DFT results

1. Co2Ge8Ni3Pd3 (space group Pm), -0.8% isotropic strain within the (100) plane: DFT (PBE) distance from Co to its farthest first-shell neighbor 2.952 angstrom, out-of-plane strain normal to (100) 0.848 %
2. ordered In0.5Ga0.25Al0.25P0.5As0.5 (space group Pm), Pm ordered phase, 46% dissimilar pairs: DFT (PBE) volume 25.0 Å3/atom
3. Ba-I: PET-OMat-S (machine-learned potential) bulk elastic modulus 9 GPa [expt.: bulk modulus = 10.3 GPa (300 K)]
4. ordered SnS0.5Se0.5 (space group P4/mmm), uniaxial [100] strain of -1.6%: r2SCAN meta-GGA volume 25.8 Å3/atom